Within PET-OMat-S (machine-learned potential), monoclinic ZrIr2Co (space group C2/m) is found to have a bulk modulus K of 235 GPa.
Within GGA-PBEsol, orthorhombic Sn2GeSiO8 (space group Imm2) is found to have a bulk modulus K of 208 GPa.
Within PET-OMat-S (machine-learned potential), Pd8InAl2 (space group C2/m) is found to have a bulk modulus K of 142 GPa.
orthorhombic Ni3Fe5 (space group Cmmm) was studied in PET-OMat-S (machine-learned potential), where its bulk modulus K equals 144 GPa.
tetragonal Co3Zn (space group P4/mmm) was studied in PET-OMat-S (machine-learned potential), where its bulk modulus K equals 158 GPa.
monoclinic GaAl3AsP2Bi (space group Cm) was studied in r²SCAN, where its bulk modulus K equals 71 GPa.
Within GGA-PBEsol, TaW2B6 (space group R-3m) is found to have a bulk modulus K of 324 GPa.
cubic Y4Po3Te (space group Pm-3m) was studied in GGA-PBEsol, where its bulk modulus K equals 62 GPa.
Ti3AuAl2 (space group P4/mmm) was studied in MACE-MPA-0 (machine-learned potential), where its bulk modulus K equals 133 GPa.
Within PET-OMAD-S (machine-learned potential), hexagonal TaRuGe (space group P-6m2) is found to have a bulk modulus K of 220 GPa.
Within Stillinger-Weber (force field), orthorhombic ordered Cd0.6Hg0.4S (space group Imm2) is found to have a bulk modulus K of 64 GPa.
Within GGA-PBEsol, tetragonal MgNiN (space group P4/mmm) is found to have a bulk modulus K of 138 GPa.
Cd2Hg4Se5S (space group P1) was studied in Stillinger-Weber (force field), where its bulk modulus K equals 54 GPa.
Within r²SCAN, orthorhombic BaSrPt2Pb6 (space group Amm2) is found to have a bulk modulus K of 56 GPa.
orthorhombic Ca3TaN3 (space group Cmcm) was studied in PET-MAD-S 1.6 (machine-learned potential), where its bulk modulus K equals 83 GPa.
monoclinic Ba2SrCaTe4 (space group P2/m) was studied in MACE-MPA-0 (machine-learned potential), where its bulk modulus K equals 33 GPa.
Within GGA-PBEsol, monoclinic La4BiAsSe2 (space group P2/m) is found to have a bulk modulus K of 68 GPa.
Within PET-MAD-S 1.6+D3(BJ) (machine-learned potential), rhombohedral CdAt2 (space group R-3m) is found to have a bulk modulus K of 18 GPa.
Within PET-OMAD-S (machine-learned potential), tetragonal Ru4CuAl5 (space group P4/mmm) is found to have a bulk modulus K of 183 GPa.
CsNa2Li3Bi2 (space group P3m1) was studied in GGA-PBEsol, where its bulk modulus K equals 15 GPa.
trigonal SrMg2P2O8 (space group P-3) was studied in GGA-PBEsol, where its bulk modulus K equals 79 GPa.
orthorhombic Hf3MnN (space group Cmcm) was studied in GGA-PBEsol, where its bulk modulus K equals 187 GPa.
orthorhombic Cs3H2F (space group Immm) was studied in GGA-PBEsol, where its bulk modulus K equals 14 GPa.
Fe5Ir7 (space group Cmmm) was studied in GGA-PBEsol (remark: not the ground state), where its bulk modulus K equals 279 GPa.